Computed values

1. NbFeB3 (space group Cmcm, orthorhombic): r2SCAN density of states at the Fermi level 0.30 per eV per atom
2. TaPd4Au3 (space group C2/m): r2SCAN density of states at the Fermi level 0.49 per eV per atom